Calculated properties

(001)-oriented MnWO₄ surface (space group #13), 7.5 Å film
functional: r²SCAN
electron affinity: 4.27 eV

(100)-oriented HfZrO₄ surface (space group #65), 6.8 Å film
functional: GGA-PBE
electron affinity: 3.36 eV

(010)-oriented Ag₃In₂BiO₆ surface (space group #12), 5.1 Å film
functional: vdW-DF-cx
electron affinity: 3.68 eV

(112̄0)-oriented wurtzite AlP surface (space group #186), 15.5 Å film
functional: PBEsol+D3(BJ)
electron affinity: 3.89 eV

WMoO6 (space group Pmc21), sheet, 1 layer
functional: GGA-PBE
remark: doubtful
electron affinity: 7.67 eV

(010)-oriented Mg₃Zn₃SSe₅ surface (space group #8), 18.5 Å film
functional: GGA-PBE
electron affinity: 4.01 eV

wurtzite GaP (space group P63mc), (11-20) surface, 7.7 Å film
functional: rSCAN
electron affinity: 3.85 eV
expt.: GaP (cubic, F-43m): electron affinity 4 eV

Sc4InN5 (space group I4/mmm), (110) surface, 6.8 Å film
functional: r²SCAN
electron affinity: 2.56 eV

SrBiS₂F (space group #129), sheet, 1 layer
functional: r²SCAN+D3(BJ)
electron affinity: 4.15 eV

Ga₂SeS (space group #160), sheet, 2 layers
functional: PBEsol+D3(BJ)
remark: doubtful
electron affinity: 3.88 eV

(110)-oriented chalcopyrite CuGaSe₂ surface, 9.9 Å film
functional: HSE
electron affinity: 3.82 eV
expt.: CuGaSe2 (I-42d): electron affinity 4 eV

BiTeI (space group #186), sheet, 4 layers
functional: PBE0@PBE
remark: doubtful
electron affinity: 3.50 eV

Bi₂Sb₂Se₃Te₃ (space group #6), sheet, 2 layers
functional: PBE+D3(BJ)
remark: doubtful
electron affinity: 4.69 eV

(0001)-oriented β-Si₃N₄ surface, 5.8 Å film
functional: r²SCAN
electron affinity: 3.70 eV
expt.: Si3N4 (amorphous): electron affinity 2 eV

(100)-oriented Sc₂AlN₃ surface (space group #12), 9.2 Å film
functional: GGA-PBEsol
electron affinity: 3.35 eV

BiTeCl (space group #186), sheet, 1 layer
functional: PBE+D3(BJ)
remark: doubtful
electron affinity: 4.96 eV

Ga₂TeS, sheet
functional: r²SCAN
remark: doubtful
electron affinity: 4.22 eV

In5GaSe6, sheet
functional: revPBE
remark: doubtful
electron affinity: 3.97 eV

InGaSe2 (space group R3m), sheet, 1 layer
functional: DFT-LDA
remark: doubtful
electron affinity: 4.55 eV

(001)-oriented SnGeO₄ surface (space group #88), 10.9 Å film
functional: PBEsol+D3
electron affinity: 6.81 eV

In2Si2O7 (space group C2/m), (110) surface, 15.6 Å film
functional: HSE06@PBE
electron affinity: 4.47 eV

BiSb₃O₄Br₄, sheet
functional: WC
remark: doubtful
electron affinity: 4.97 eV

In₃GaSe₄ (space group #6), sheet, 2 layers
functional: PBE+D3(BJ)
remark: doubtful
electron affinity: 4.67 eV

(100)-oriented In₃P₂Sb surface (space group #44), 8.6 Å film
functional: GGA-PBEsol
electron affinity: 3.92 eV